Calculated properties

r2SCAN ΔSCF on r2SCAN+rVV10 geometries predicts that a Si atom (in H7NSi3; bonded to 3 H and N) of reacted trisilylamine (split into H7NSi3 (on Al and Ni) and 2 × H (on Ni)) on bare NiAl (110) substrate (adsorbed at an areal density of 1.08/nm²) (remark: its lab check passed, but had no case like this; other products may be lower) has a core-level Si 2p3/2 binding energy (from the Fermi level, calibrated to one measured line) of 101.03 eV. PBE0-D3(BJ) gives the gas-phase reaction Y(SiMe3)3 → Y(SiMe3)2 + SiMe3 (remark: not checked against measurements) a bond dissociation enthalpy at 298 K of 210.8 kJ/mol and a reaction entropy at 298 K and 1 bar of 183 J/(mol K). LAK + Boltzmann transport with a constant mean free path gives half-Heusler MgCuBi (after r2SCAN structural relaxation) (remark: the same calculation in r2SCAN missed its lab check) an ordinary weak-field Hall coefficient at 295 K (negative if electron-like) of 1.22 ×10⁻¹⁰ m³/C. HSE predicts that substitutional F in diamond (C) (charge +2, spin 1/2, about C3v symmetry, nucleus: C with 4 C at 1.53 to 1.57 Å, 2.31 Å from the atom with the most spin, mean of 3 alike) has a principal ¹³C hyperfine value (smallest in size) of 11.6 MHz, a principal ¹³C hyperfine value (middle in size) of 11.7 MHz, a principal ¹³C hyperfine value (largest in size) of 16.4 MHz and a core-polarization part of the isotropic ¹³C hyperfine coupling of -1.00 MHz.